Simulation summary

| crystal | symmetry | case | theory | result | experimental value |
|---|---|---|---|---|---|
| CsKSiSeS2 | C2/m | at 300 K | r²SCAN+rVV10 | lattice thermal conductivity (a) 0.66 W/(m K); lattice thermal conductivity (b) 0.80 W/(m K); lattice thermal conductivity (c) 0.69 W/(m K) | - |
| stannite Ag2CdSnS4 | - | 300 K | r²SCAN+rVV10 | lattice thermal conductivity 0.56 W/(m K); isotopically pure lattice thermal conductivity 0.57 W/(m K); lattice thermal conductivity in 100 nm grains 0.52 W/(m K); lattice thermal diffusivity 0.35 mm²/s; isochoric heat capacity 1.59 MJ/(m³ K); heat capacity weighted anharmonic linewidth percent of frequency 6.4 | - |
| Ba2NiZrS5 | Cmc21 | 300 K | r²SCAN+rVV10 | lattice thermal conductivity 1.9 W/(m K); isotopically pure lattice thermal conductivity 2.0 W/(m K); lattice thermal conductivity in 100 nm grains 1.5 W/(m K); lattice thermal diffusivity 1.2 mm²/s; isochoric heat capacity 1.57 MJ/(m³ K); heat capacity weighted anharmonic linewidth percent of frequency 2.8 | - |
| half-Heusler ZrNiSn | F-43m | 300 K | r²SCAN | lattice thermal conductivity 18 W/(m K); isotopically pure lattice thermal conductivity 20 W/(m K); lattice thermal conductivity in 100 nm grains 11 W/(m K); lattice thermal diffusivity 8.8 mm²/s; isochoric heat capacity 2.04 MJ/(m³ K); heat capacity weighted anharmonic linewidth percent of frequency 0.53 | thermal conductivity = 9 W/(m K) (half-Heusler, MgAgAs type, 298 K) |
| Ba3NiTa2O9 | P-3m1 | 300 K | r²SCAN+U | lattice thermal conductivity (a) 6.4 W/(m K); lattice thermal conductivity (b) 6.4 W/(m K); lattice thermal conductivity (c) 5.3 W/(m K) | - |
| K2CdAu4S4 | Ibam | 300 K | r²SCAN | lattice thermal conductivity (a) 0.53 W/(m K); lattice thermal conductivity (b) 0.48 W/(m K); lattice thermal conductivity (c) 0.33 W/(m K) | - |
| Ga2SiS | I-42d | at 300 K | r²SCAN | lattice thermal conductivity 13 W/(m K); isotopically pure lattice thermal conductivity 13 W/(m K); lattice thermal conductivity in 100 nm grains 5.5 W/(m K); lattice thermal diffusivity 7.6 mm²/s; isochoric heat capacity 1.72 MJ/(m³ K); heat capacity weighted anharmonic linewidth percent of frequency 1.5 | - |
| FePO4·H2O | C2/c | at 600 K | r²SCAN+U | lattice thermal conductivity (a) 3.5 W/(m K); lattice thermal conductivity (b) 3.0 W/(m K); lattice thermal conductivity (c) 2.8 W/(m K) | - |
| hexagonal elpasolite Cs2NaAlF6 | R-3m | at 300 K | r²SCAN | lattice thermal conductivity (a) 1.4 W/(m K); lattice thermal conductivity (b) 1.4 W/(m K); lattice thermal conductivity (c) 1.2 W/(m K) | - |
| RbCrV2O7 | P2/c | 600 K | r²SCAN+U | lattice thermal conductivity (a) 0.91 W/(m K); lattice thermal conductivity (b) 2.5 W/(m K); lattice thermal conductivity (c) 3.1 W/(m K) | - |
| CaTi2O5 | Pmmn | 600 K | r²SCAN | lattice thermal conductivity (a) 4.7 W/(m K); lattice thermal conductivity (b) 3.0 W/(m K); lattice thermal conductivity (c) 2.5 W/(m K) | - |
| MgGa2TeSe3 | P1 | 300 K | r²SCAN+rVV10 | lattice thermal conductivity (a) 5.3 W/(m K); lattice thermal conductivity (b) 5.3 W/(m K); lattice thermal conductivity (c) 7.3 W/(m K) | - |